First-principles data

compound, system, theory, remark, "E_t − E_v (+3/+1), In0.5Ga0.5As [eV]", distance below the In0.5Ga0.5As CBM of the Fermi level at which charge states +3 and +1 have equal formation energy [eV], thermodynamic transition level ε(+3/+1) relative to the valence band maximum of amorphous Al2O3 [eV], "trap depth below the conduction band of amorphous Al2O3, +3/+1 transition [eV]", "E_t − E_v (+1/-2), In0.5Ga0.5As [eV]", distance below the In0.5Ga0.5As CBM of the Fermi level at which charge states +1 and -2 have equal formation energy [eV]
"In monovacancy near the interface of Al2O3-capped, As-terminated In0.5Ga0.5As(001)", "8.4 Å from interface 2 on the In0.5Ga0.5As side, lower As-terminated In0.5Ga0.5As (001) abutting Al2O3, 4×As coordination", DFT-HSE06, one site in one model; the defect moves or rebonds away from this site; not converged with the cell's size; this method missed its lab check, 0.09, 0.43, 3.68, 1.76, 0.42, 0.10